interstitial O near the interface of SiO2 on Si3N4, 1.4 Å into the amorphous Si3N4 from interface 2, bonded to 2 Si at charge +2, bonded to 2 Si at charge -2 by DFT-HSE06 (remark: one site in one model; the glass itself may hold the carrier; includes a wider rearrangement of the stack; the defect moves or rebonds away from this site; not converged with the cell's size; its depth differs with its charge; this method missed its lab check; includes rebonding) -> charge transition level above the a-Si<sub>3</sub>N<sub>4</sub> VBM for +2 → +1, at the fixed geometry of the initial charge state 1.95 eV, reorganization energy in the final charge state, q = +2 → +1 1.79 eV, mass-weighted displacement ΔQ between charge states +2 and +1 7.4 amu^½ Å